Calculated properties

When a neutral Te vacancy in AcKSeTe (space group #160) (28-atom cell, from the pure elements) is calculated with SCAN+rVV10 (remark: doubtful: it includes the strain energy of another functional's geometry), the E_f is 4.36 eV. We ran DFT (PBEsol) on a neutral Hf-on-Ru antisite in PtRuHfSi₂ (space group #119) (45-atom cell) and found that its DOS within ~0.4 eV of EF is 0.381 states/eV per atom. We ran DFT-LDA on Re incorporated on the Si sublattice (site 1 of 2) in 4H-SiC (space group #186) (1 in 16) (remark: doubtful) and found that its M_tot per cell is 0.001 Bohr magnetons and its largest atomic spin magnetic moment is 0.000 Bohr magnetons. We ran OFR2 on the (110) surface of Y5SbBi4 (space group I4/m) (13.9 Å film) and found that its E_vac − EF is 3.94 eV. We ran DFT (PBEsol) on InRh₂La₂ (space group #64) and found that its E_f is -0.68 eV/atom. When Zr incorporated on the vanadium sublattice in zircon-type VGdO₄ (25% Zr) is calculated with DFT (PBEsol), the a is 7.214 angstrom, the c-axis length is 6.458 angstrom, the average nearest-neighbor distance at the 4-coordinate dopant site is 1.944 angstrom and the volumetric strain based on volume per atom is 3.404 %. We ran DFT (PBEsol) on a neutral Ca vacancy (12-fold site) in Rh₂Pt₂Ca₃Ge₄ (space group #71) (33-atom cell, from the pure elements) and found that its E_f is 3.43 eV. We ran HSE12s on a neutral Te vacancy (site 3 of 4) in Ba2GeTe5 (space group Cm) (32-atom cell) and found that its DOS within ~0.4 eV of EF is 0.079 states/eV per atom. When Ag incorporated on the Al sublattice (site 4 of 4) in kyanite (Al₂SiO₅) (space group #2) (1 in 8) is calculated with DFT (PBEsol) (remark: doubtful: the moment doesn't fit the electron count, so bands are partly filled on this k-mesh), the M_tot per cell is 1.5 Bohr magnetons and the largest atomic spin magnetic moment is 0.603 Bohr magnetons. We ran HSE06 hybrid DFT on CrSr₂N₃(001) surface (space group #2) (6.0 Å film) and found that its calculated direct gap Eg,dir is 2.502 eV. We ran r2SCAN+D3(BJ) on the (100) surface of MoRh2 (space group Pnma) (7.1 Å film) and found that its E_vac − EF is 4.69 eV. We ran HSE06 hybrid DFT on Sr₂AsCl (space group #166) and found that its calculated direct gap Eg,dir is 2.050 eV. When NiIn4 (space group R-3m) is calculated with r2SCAN meta-GGA, the DOS within ~0.4 eV of EF is 0.451 states/eV per atom. We ran r2SCAN+SOC on a neutral Se vacancy in ScYAsSe (space group #160) (52-atom cell, from the pure elements) (remark: doubtful: it includes the strain energy of another functional's geometry) and found that its E_f is 4.80 eV. We ran HSE06 hybrid DFT on the (100) surface of GaAlAs2 (space group Imm2) (3.7 Å film) and found that its calculated band-gap energy is 0.00 eV. When Sn incorporated on the Ga sublattice (site 1 of 2) in Ga₂In₅P₇ (space group #160) (1 in 6) is calculated with r2SCAN+D3(BJ) (remark: doubtful), the M_tot per cell is 0.375 Bohr magnetons and the largest atomic spin magnetic moment is 0.060 Bohr magnetons. We ran r2SCAN meta-GGA on GaIrBaO₆ (space group #149) and found that its atomic volume is 14.7 A^3/atom. We ran DFT (PBEsol) on FeMnSi(10-10) surface (space group #189) (21.8 Å film) and found that its E_vac − EF is 4.65 eV. We ran r2SCAN meta-GGA on Ni₄ScAs₂(001) surface (space group #136) (5.6 Å film) and found that its surface formation energy is 1.75 J/m2. We ran r2SCAN+SOC on a neutral P-on-Hf antisite in HfZr3P4 (space group Pm-3m) (32-atom cell) and found that its DOS within ~0.4 eV of EF is 0.446 states/eV per atom. When Ag incorporated on the Sn sublattice in TiSnO₃ (space group #6) (1 in 6) is calculated with DFT-LDA (remark: doubtful: it includes the strain energy of another functional's geometry), the ΔE_sub is 2.35 eV. When a neutral Si vacancy (site 2 of 5) in ordered Sn₀.₃₇₅Si₀.₆₂₅ (space group #6) (32-atom cell) is calculated with HSE06 hybrid DFT, the calculated electronic gap between occupied and empty levels is 0.000 eV. We ran PBEsol+D3 on Bi substituting for Mg in MgCdZn2O4 (space group P-42m) (1 in 4) and found that its ΔE_sub is 4.46 eV. When vanadium incorporated on the Sn sublattice in fluorite-type Sn₂Pt (space group #225) (1 in 16) is calculated with BEEF-vdW (remark: doubtful), the ΔE_sub is 0.71 eV. When ZrSc₂O(10-10) surface (space group #194) (8.2 Å film) is calculated with r2SCAN+D3(BJ), the E_vac − EF is 2.90 eV. When In incorporated on the Ru sublattice in RuNi₂CaO₆ (space group #146) (1 in 4) is calculated with r2SCAN meta-GGA, the M_tot per cell is 19 Bohr magnetons and the largest atomic spin magnetic moment is 1.696 Bohr magnetons. When the (100) surface of CaNi2SiAs (space group I4mm) (7.9 Å film) is calculated with r2SCAN meta-GGA, the nearest-neighbor distance averaged over all atoms is 2.385 angstrom, the z_max − z_min of the slab's atomic positions is 6.408 angstrom and the min. internuclear distance is 2.186 angstrom. We ran HSEsol on InCuAgPd₂ (space group #160) and found that its calculated band-gap energy is 0.00 eV. When the (10-10) surface of SrNiCu2Ga4 (space group R-3m) (5.9 Å film) is calculated with AM05, the DOS within ~0.2 eV of EF is 0.411 states/eV per atom. When a neutral Au vacancy (next to 3 As) in SnAu₂Ba₂As (space group #187) (24-atom cell, from the pure elements) is calculated with HSE06 hybrid DFT (remark: doubtful: it includes the strain energy of another functional's geometry), the E_f is 1.03 eV. We ran SevenNet-0 (machine-learned potential) on a neutral Ir-on-Sc antisite in RhIrFeSc (space group #216) (32-atom cell, from the pure elements) and found that its E_f is 2.90 eV. We ran DFT-LDA on ordered PbSe₀.₅Te₀.₅(010) surface (space group #12) (17.8 Å film) (remark: doubtful: it includes the strain energy of another functional's geometry) and found that its surface formation energy is 0.45 J/m2.